DFT results

Mg3SiGe2N6 (P31c) / DFT (LDA) (remark: doubtful: it includes the strain energy of another functional's geometry) / energy relative to the P31m ordering with 67% unlike pairs 2.369 meV atom⁻¹
Ru2Cl3Br3 (Amm2), uniaxial strain ∥ [100]: +1% / vdW-DF-C09 / DOS near EF (about ±0.2 eV) 0.715 states/eV per atom / strain energy Es 0.958 meV atom⁻¹ / σ_uniaxial (tensile > 0) 0.994 GPa
molybdenum niobium nitride (MoNb2N3) (P-3m1) / DFT-PBEsol (remark: doubtful: it includes the strain energy of another functional's geometry) / formation energy from the elements -1.06 eV/atom
Ge4S2SeTe (Pm) / PET-OMat-S (machine-learned potential) (remark: doubtful: it includes the strain energy of another functional's geometry) / formation energy from the elements -0.17 eV/atom
Ca3In2Sb4 (Pnnm) / DFT-PBEsol / formation energy from the elements -0.66 eV/atom
Ge5Si3 (P3m1), uniaxial strain ∥ [0001]: -1.2% / GFN1-xTB (tight binding) / V/N 23.2 Å³/atom
titanium molybdenum nitride (TiMoN) (R3m), fixed TiMoC cell / DFT-PBE / in-plane ρλ product 12.09 10⁻¹⁶ Ω m² / ρλ product along [001] 12.69 10⁻¹⁶ Ω m²
potassium sodium chromium oxide (K3NaCr2O8) (P-3m1), at 1.5 GPa / DFT-PBE / lowest optical phonon frequency at Γ (imaginary shown as negative) 35.04 cm-1
In2TeS (Ima2), (001)-plane biaxial strain: -2.4% / DFT-PBEsol / strain energy Es 6.280 meV atom⁻¹ / avg. in-plane stress (+ = tension) -1.539 GPa
InGaTe2 (P-6m2) / HSE06@PBE / calculated Eg 0.59 eV
CuAlCr4S8 (F-43m), +1% biaxial strain in the (111) plane / DFT-PBEsol / V/N 17.1 Å³/atom
indium gallium aluminum oxide (In2GaAlO6) (P-6m2) / MACE-MPA-0 (machine-learned potential) / shear modulus (VRH average) 77.39 GPa / Young's modulus (Voigt–Reuss–Hill average) 201.2 GPa / C11 255.0 GPa / C12 135.4 GPa / C13 114.9 GPa / C33 269.2 GPa
Dy2CoGeSi3 (Cmcm) / DFT-PBE / unit cell dimension a 3.861 angstrom / lattice parameter b 35.81 angstrom / lattice parameter c 3.819 angstrom
CaGe2O5 (P-1), uniaxial strain ∥ [010]: +1.5% / DFT-r2SCAN / me* 0.35 m0
magnesium zinc oxide (Mg2ZnO3) (P-3m1), uniaxial strain ∥ [1-100]: -0.8% / GLLB-SC / calculated Eg 5.64 eV
Pb5Se3Te2 (C2/m), (0001)-plane biaxial strain: -2.4% / DFT-r2SCAN / V/N 30.8 Å³/atom